First-principles data

InS [Pnnm] (+1% uniaxial strain along [001]) was studied in GLLB-SC, where its directional harmonic mean hole mass ⟨1/mh*⟩⁻¹ equals 0.835 m_0. Cs2AuSb [Cmcm, orthorhombic] was studied in PBEsol+D3(BJ), where its directional harmonic mean hole mass ⟨1/mh*⟩⁻¹ equals 1.101 m_0. Within vdW-DF-cx, Rb2LaYTe4 [P2/m, monoclinic] is found to have a directional harmonic mean hole mass ⟨1/mh*⟩⁻¹ of 0.392 m_0. K2NiF4-type strontium orthotitanate (applied [110]–[001] shear of +3%) was studied in SOGGA11 (remark: doubtful), where its directional harmonic mean hole mass ⟨1/mh*⟩⁻¹ equals 1.820 m_0.